Simulation summary

## tetragonal SrTa$_2$O$_6$ (P4/mmm, no. 123), biaxially strained by +2% in the (001) plane
DFT-LDA results
remark: doubtful
harmonic mean of the directional hole effective masses: 1.443 m₀

## rhombohedral LiLuS$_2$ (R-3m, no. 166)
SCAN results
harmonic mean of the directional hole effective masses: 0.899 m₀

## C13H16Ru (P212121), at 8 GPa
r2SCAN meta-GGA results
remark: doubtful
harmonic mean of the directional hole effective masses: 5.095 m₀

## tetragonal Mg$_2$CdHgTe$_4$ (I-4, no. 82), biaxially strained by +1.5% in the (001) plane
r2SCAN meta-GGA results
harmonic mean of the directional hole effective masses: 0.328 m₀
energy difference ΔE with respect to the unstrained lattice: 1.743 meV per atom
average of the two in-plane principal stresses (tension taken as positive): 0.549 GPa

## triclinic C$_6$Al$_2$Cl$_{10}$N$_2$S$_4$ (P-1, no. 2)
r2SCAN+D3(BJ) results
remark: doubtful
harmonic mean of the directional hole effective masses: 3.000 m₀

## 2H-barium nickelate
MN15-L results
harmonic mean of the directional hole effective masses: 2.253 m₀

## PbMg4SSe4 (R3m)
DFT (PBEsol) results
harmonic mean of the directional hole effective masses: 0.550 m₀

## rhombohedral C$_3$H$_{12}$AlN (R3m, no. 160), biaxially strained by +1.2% in the (11-20) plane
r2SCAN+D3(BJ) results
remark: doubtful
harmonic mean of the directional hole effective masses: 3.420 m₀

## tetragonal Tl$_2$SeCl$_4$Br$_2$ (I4/mmm, no. 139), biaxially strained by -1.5% in the (001) plane
TM results
harmonic mean of the directional hole effective masses: 6.899 m₀

## tetragonal Sr$_2$NiSeO$_6$ (I4/m, no. 87)
r2SCAN meta-GGA results
remark: not the ground state; doubtful
harmonic mean of the directional hole effective masses: 3.187 m₀

## K2Te5 (C2/m)
r2SCAN meta-GGA results
harmonic mean of the directional hole effective masses: 0.342 m₀
G$_{VRH}$: 7.51 GPa
VRH Young's modulus: 19.62 GPa
VRH Poisson's ratio: 0.306
longitudinal acoustic velocity (polycrystalline average): 2.450 km s⁻¹

## SiCl3At (Pmn21)
mTASK results
remark: doubtful
harmonic mean of the directional hole effective masses: 5.392 m₀